First-principles data

| Formula | Symmetry | Case | Functional | Result |
|---|---|---|---|---|
| VCoPd3Ni3 | #115 | - | PW91 | net moment 0.42 μB per atom |
| nickel metavanadate | #12 | nanosheet, 1 layer thick | rev-vdW-DF2 | cleavage energy 0.26 J/m² |
| HfCd | - | (110)-oriented slab, ~9 Å thick ({100} of the parent cubic lattice) | DFT-LDA | theoretical band gap 0.00 eV |
| CoNiSi4 | #123 | neutral cobalt-site vacancy (VCo), pure-element reservoirs, 24-atom supercell | GGA-PBEsol | defect formation energy 3.26 eV |
| HfZrS4 | C2/m | sheet, 2 layers | PBE0@PBE | electron affinity 4.54 eV |
| Rb2Sn2Cl5Br | #65 | - | PET-OMat-S (machine-learned potential) | volume 36.3 Å³ per atom |
| RbO | Immm | (010) surface, 11.9 Å film | HSE06@PBE | ionization potential 3.91 eV |
| HfMoN2 | P-6m2 | (11-20) surface, 5.9 Å film | r2SCAN meta-GGA | surface energy 2.40 J/m² |